Simulation summary

We ran r²SCAN-D4//ωB97X-D3(BJ) on the gas-phase ligand exchange Rh(CH2CHCH2)3 + AlH3 → RhH(CH2CHCH2)2 + AlH2(CH2CHCH2) (remark: not checked against measurements) and found that its Δ_rH(298 K) is -7.9 kJ/mol. We ran r²SCAN-D4//PBE0-D3(BJ) on the gas-phase reaction TiH(OMe)3 → Ti(OMe)2 + MeOH (remark: not checked against measurements) and found that its ΔH_rxn at 298 K is 290.1 kJ/mol. When the gas-phase reaction AlH(CH3)Br → Al(CH3) + HBr is calculated with PBE0-D3(BJ) (remark: the same calculation in ωB97M-V missed its lab check), the Δ_rH(298 K) is 273.8 kJ/mol and the ΔS_rxn (298 K, 1 bar) is 117 J/(mol K). When the gas-phase reaction In(OtBu)3 + H2O → In(OH)(OtBu)2 + tBuOH is calculated with CCSD(T)//PBE0-D3(BJ) (remark: not checked against measurements), the ΔH_rxn at 298 K is 12.3 kJ/mol. When the gas-phase ligand-exchange reaction SnCl4 + SiH2Cl2 → SnHCl3 + SiHCl3 is calculated with PBE0-D3(BJ)//ωB97X-D3(BJ) (remark: not checked against measurements), the Δ_rH(298 K) is -25.6 kJ/mol. When the gas-phase reaction Ru(CH3)Cp(CO)2 → Ru(CH3)Cp(CO) + CO is calculated with PBE0-D3(BJ) (remark: the same calculation in ωB97M-V missed its lab check), the Δ_rH(298 K) is 223.2 kJ/mol and the ΔS_rxn (298 K, 1 bar) is 168 J/(mol K). We ran ωB97M-V//ωB97X-D3(BJ) on the oxidative addition reaction RhCl(PF3) + CH3CH2I → Rh(C2H5)ClI(PF3) in the gas phase (remark: this method missed its lab check on transition metals' reaction enthalpies) and found that its Δ_rH(298 K) is -168.2 kJ/mol, its reaction Gibbs energy Δ_rG at 100 °C and 1 bar is -97.8 kJ/mol, its reaction Gibbs energy Δ_rG at 200 °C and 1 bar is -78.5 kJ/mol, its reaction Gibbs energy Δ_rG at 300 °C and 1 bar is -59.4 kJ/mol and its reaction Gibbs energy Δ_rG at 400 °C and 1 bar is -40.4 kJ/mol. We ran r²SCAN-D4//ωB97X-D3(BJ) on the gas-phase ligand exchange MoH2Cp2 + Al(C2H5)3 → MoH(C2H5)Cp2 + AlH(C2H5)2 (remark: not checked against measurements) and found that its Δ_rH(298 K) is 68.1 kJ/mol. We ran optB88-vdW//PBE0-D3(BJ) on the gas-phase reaction SiBr2 → SiBr + Br and found that its Δ_rH(298 K) is 358.9 kJ/mol. We ran ωB97M-V//ωB97X-D3(BJ) on MoO2F2 + CO → MoOF2 + CO2 (O transfer, gas phase) (remark: this method missed its lab check on transition metals' reaction enthalpies) and found that its Δ_rH(298 K) is 58.4 kJ/mol, its reaction Gibbs energy Δ_rG at 100 °C and 1 bar is 52.3 kJ/mol, its reaction Gibbs energy Δ_rG at 200 °C and 1 bar is 50.9 kJ/mol, its reaction Gibbs energy Δ_rG at 300 °C and 1 bar is 49.6 kJ/mol and its reaction Gibbs energy Δ_rG at 400 °C and 1 bar is 48.3 kJ/mol. When the gas-phase reaction Ru(MeCp)2 → Ru(MeCp) + MeCp is calculated with rev-vdW-DF2//PBE0-D3(BJ) (remark: not checked against measurements), the Δ_rH(298 K) is 564.3 kJ/mol. We ran PBE0-D3(BJ) on the gas-phase reaction Hf(OMe)4 + HF → HfF(OMe)3 + MeOH (remark: not checked against measurements) and found that its ΔH_rxn at 298 K is -47.0 kJ/mol and its ΔS_rxn at 298 K and 1 bar is 24 J/(mol K). We ran PW6B95-D3(BJ)//ωB97X-D3(BJ) on the gas-phase reaction Al(CH3CH(CH3)O)(CH3)2 + Si(OH)(OSiH3)3 → Al(OSi(OSiH3)3)(CH3CH(CH3)O)(CH3) + CH4 (second reactant: a molecular model of a lone silanol; surface modeled: silica) (remark: not checked against measurements; the new group bends back onto the metal, which a surface may not allow) and found that its Δ_rH(298 K) is -191.7 kJ/mol. When the gas-phase reaction Ti(NEtMe)4 + H2 → TiH(NEtMe)3 + HNEtMe is calculated with ωB97M(2)//PBE0-D3(BJ) (remark: not checked against measurements), the ΔH_rxn at 298 K is 86.6 kJ/mol. We ran PW6B95-D3(BJ)//ωB97X-D3(BJ) on the gas-phase conversion of BCl3 to BCl2NHNH2 via protonolysis by N2H4 with release of HCl and found that its Δ_rH(298 K) is -62.1 kJ/mol. When the gas-phase reaction Sn(OEt)2 → SnH(OEt) + MeCHO is calculated with ωB97M-V//PBE0-D3(BJ) (remark: not checked against measurements), the ΔH_rxn at 298 K is 149.2 kJ/mol, the ΔG_r at 298 K and 1 bar is 98 kJ/mol, the ΔG_r at 500 K and 1 bar is 60 kJ/mol and the ΔG_r at 700 K and 1 bar is 22 kJ/mol.